First-principles data

## amorphous In-Ga oxide (In:Ga = 1:2), O atom (neighbours Ga at 1.87 Å (which has 4 O), In at 2.11 Å (5 O), In at 2.19 Å (6 O); 2.53 Å from the defect) at an O vacancy (charge +2; the missing O was bonded to 3 Ga; nearest metals Ga at 1.9 Å, Ga at 2.2 Å, Ga at 2.6 Å, In at 2.8 Å and Ga at 3.1 Å)
r2SCAN with a full core hole results
remark: such values missed their lab check; a learned potential made the glass; includes a lasting rearrangement of the glass
chemical shift of the O K absorption edge onset vs. the same atom with the defect absent: 0.00 eV
ΔE_centroid (O K-edge XAS, relative to the same atom without the defect): -0.32 eV

## amorphous In-Ga-Zn oxide (In:Ga:Zn = 2:1:3), O atom (of a hydroxyl; neighbours Ga at 2.02 Å (which has 6 O), Zn at 2.08 Å (4 O); H at 0.987 Å; 0.99 Å from the defect) at interstitial H (charge +1; as a hydroxyl; nearest metals Zn at 2.3 Å, Ga at 2.5 Å, Ga at 2.6 Å, In at 2.6 Å and In at 2.9 Å)
LAK with a full core hole on r2SCAN geometries results
remark: such values missed their lab check; a learned potential made the glass
chemical shift of the O K absorption edge onset vs. the same atom with the defect absent: 1.43 eV
ΔE_centroid (O K-edge XAS, relative to the same atom without the defect): 0.44 eV